DFT results

crystal, space group, case, functional, result
SrHfP2O8, C2/m, -, hybrid DFT (HSE06), lattice constant a 8.402 Å; lattice constant b 5.315 Å; lattice constant c 7.566 Å
In5AlP6, C2, "neutral missing In atom (V_{In}) (site 2 of 3), 36-atom supercell", DFT (r2SCAN), theoretical widest gap near the Fermi level 1.356 eV; theoretical gap between filled and empty levels 0.000 eV